Calculated properties

SevenNet-l3i5 (machine-learned potential) gives rhombohedral TiCoSi4(11-20) (R-3m, No. 166) (9.0 Å thick film) a surface energy of 1.53 J/m2. PBEsol+SOC predicts that a neutral native H interstitial (H(i)) in tetragonal Cs2PdH4 (P42/mnm, No. 136) (28-atom supercell) has a calculated gap between filled and empty levels of 0.755 eV. HSE06 gives ScAg8 (I4/mmm) a density of states within about 0.2 eV of the Fermi level of 0.354 states/eV per atom. r2SCAN gives neutral interstitial H (H(i)) in hexagonal Sr3Ca2Al5Sn (P-6m2, No. 187) (33-atom supercell) a largest shift of a host atom of 0.547 Å. PBEsol predicts that orthorhombic Ag2CdSiS2Se2(110) (Fmm2, No. 42) (14.1 Å thick film) has a calculated band gap of 0.75 eV. r2SCAN gives hexagonal Ti4SiC2As (P-6m2, No. 187) a calculated band gap of 0.00 eV. PBEsol gives O substituting for S (O(S)) (next to 2 Mo and 1 W) in orthorhombic W2TiMoS8 (Pmm2, No. 25) (substituted fraction x = 1/32) a density of states within about 0.4 eV of the Fermi level of 0.276 states/eV per atom. PET-OMAD-S (machine-learned potential) predicts that Ag3PSe4 (I-42m) has a volume of 24.2 Å³/atom.